Computed values

With DFT-r2SCAN, we obtain for SnGeSe2 in R-3m (+2% uniaxial deformation along [11-20]) a lattice parameter c of 40.18 Å, a ρ of 5.837 g/cm³, a mean nearest-neighbour distance of 2.890 Å, a shortest Sn nearest-neighbour distance of 2.973 Å, a first-shell Sn bond distance (max.) of 2.993 Å and an average strain perpendicular to the loading direction of -0.546 %.